Cd2GaZr (I4/mmm) | DFT (r2SCAN) | enthalpy of formation: -0.2 eV per atom
CdLi2SiTe4 (I-42m) | DFT-PBEsol (remark: doubtful) | average electron effective mass: 0.16 m0